r2SCAN run on Nb3B4 [Immm], isolated Mg impurity finished: Nb-site substitutional solution enthalpy of Mg = 0.58 eV, ΔH_sol(Mg on Nb site) at saturation = 0.58 eV, volume change per Mg atom substituting for Nb = -0.2 Å³